DFT results

Crystal  Space group  System  Functional  Remark  E_f [eV atom⁻¹]  experiment
Ni5Ru3Si12  C222  -  WC  doubtful: it includes the strain energy of another functional's geometry  -0.31  -
Hf5ZrRuS  P1  -  PET-OMat-S (machine-learned potential)  -  -0.41  -
ZrS2  P21/m  -  optB88-vdW  doubtful: it includes the strain energy of another functional's geometry  -1.85  ZrS2 (P-3m1): formation enthalpy = -135.3 kcal/mol (298 K)
Y3AlN4  Pm-3m  -  PBEsol  -  -1.46  -
Sr2Pd6Cu3Ag  P-6m2  -  MACE-MPA-0 (machine-learned potential)  -  -0.37  -
CoTi2Ge2  P4/mbm  -  LDA  doubtful: it includes the strain energy of another functional's geometry  -0.57  -
In8N4P2SbAs  Cm  -  HSE06  doubtful: it includes the strain energy of another functional's geometry  0.15  -
LaTaGe  P4/nmm  -  optB88-vdW  doubtful: it includes the strain energy of another functional's geometry  -0.49  -
Sc6Cu5Zn  Cmmm  -  WC  doubtful: it includes the strain energy of another functional's geometry  -0.27  -
LaGe3  R-3m  -  SevenNet-l3i5 (machine-learned potential)  -  -0.50  -
HfZrV2Se8  C2/m  sheet, 1 ML  rVV10  -  -0.81  -
BaSrZn6In  P3m1  -  LDA  doubtful: it includes the strain energy of another functional's geometry  -0.17  -
Cr2Te2BrI  Pmm2  sheet, 1 ML  LDA  doubtful: it includes the strain energy of another functional's geometry  -0.28  -
Zn2CdHgTe3Se  Cm  -  PBEsol  -  -0.36  -
Hf2Ti2SSe7  P3m1  -  HSE06+D3(BJ)  -  -1.43  -
BaPt4In6  I-42m  -  mBEEF  doubtful: it includes the strain energy of another functional's geometry  -0.67  -
HfRuPtSi2  I-4m2  -  OFR2  doubtful: it includes the strain energy of another functional's geometry  -0.76  -
tellurium dioxide (TeO2)  Fdd2  -  MACE-MPA-0 (machine-learned potential)  doubtful: it relaxed to a cell whose proportions differ from the given one's by over 8%  -1.20  TeO2 (P41212): formation enthalpy = -77.75 kcal/mol (298 K)
V3C  Pnma  -  SOGGA  doubtful: it includes the strain energy of another functional's geometry  -0.39  -
PdAl2  Fm-3m  -  PET-OMat-S (machine-learned potential)  -  -0.61  -
PbAl2TiO6  C2/c  -  vdW-DF-C09  doubtful: it includes the strain energy of another functional's geometry  -2.77  -
BeAg2SiTe3Se  P1  -  HSE06  -  -0.32  -
Ga2Al2BN5  Imm2  -  LAK  doubtful: it includes the strain energy of another functional's geometry  -0.95  -
Sn2Ge3C  Imm2  -  MS0  doubtful: it includes the strain energy of another functional's geometry  0.46  -
AgCu4  P4/nmm  -  PBEsol  -  0.05  -
BeZnHg3Te5  Pm  -  PBEsol  -  -0.18  -
AgNbSe3  Cmcm  -  PBEsol  -  -0.57  -
Pt2Ni3GeSi3  Amm2  -  LAK  doubtful: it includes the strain energy of another functional's geometry  -0.27  -
Li2MgTiO4  I-4m2  -  SOGGA  doubtful: it includes the strain energy of another functional's geometry  -2.67  -
Pt2Pd3Zn2  C2/m  -  r2SCAN+SOC  doubtful: it includes the strain energy of another functional's geometry  -0.35  -
MgIn4GaO8  R3m  -  r²SCAN  -  -1.94  -
Mg2Pb2Se3Te  P1  -  HSE06  -  -0.87  -